Simulation summary

WC gives rhombohedral CuSbOSe (R3m) a calculated smallest direct gap of 1.127 eV.

PBE0@PBE predicts that trigonal InGaSSe (P3m1) (biaxially strained by -2.4% in the (0001) plane) has a calculated band gap of 2.44 eV.